Calculated properties

r2SCAN predicts that LiCdTi2Al2Ga2 [Fmm2, no. 42] has an average distance from Li to its 12 nearest neighbors of 2.814 Å. r2SCAN gives LiCd3Ti4Al4Ga4 [Fmm2, no. 42] an average distance from Li to its 12 nearest neighbors of 2.815 Å. r2SCAN gives LuLi5 [C2/m, no. 12] an average distance from Li to its 12 nearest neighbors of 3.158 Å.